Crystal  Case  Functional  Remark  Change in the mean electrostatic potential at H-MoTe2's atoms relative to the polar layer's [V]
monolayer H-MoTe2 on a polar monolayer of α-In2Se3  2×2 on √3×√3 cells, rotated by 30°, the polar layer strained to fit, as the polar layer's dipole switches from away from H-MoTe2 to toward it  rev-vdW-DF2 with spin-orbit coupling  not checked against measurements; rough, as the gap is nearly or fully closed  0.762